DFT results

## the reaction SiHCl3* → SiCl3* + H* on Si-terminated Mo3Si(110) precovered with 14.8 F per nm², 1.35 nm² cell
harmonic transition-state theory on RPBE//rev-vdW-DF2 results
remark: the surface itself rearranges; the layer rearranges into a higher form than its reference, and a lower one may exist; the layer rearranges into a lower form than its reference; the layer has a lower arrangement that the search missed; counts from the reactant's rearranged layer; the top may be too high, as its layer is in a higher form than the reactant's; may include a further rebuilding of the surface; the barrier may be too low, as DFT didn't follow the whole path
log₁₀(k_−1/s⁻¹), reverse step, per site with θ = 1 for each reacting adsorbate, T = 300 °C: 1.2